{"formula": "GaP", "sg": "P42/mnm", "xc": "PBEsol", "computed band gap [eV]": 1.0, "expt.": "GaP (phase not stated): band gap 2.26 eV (near room temperature)"}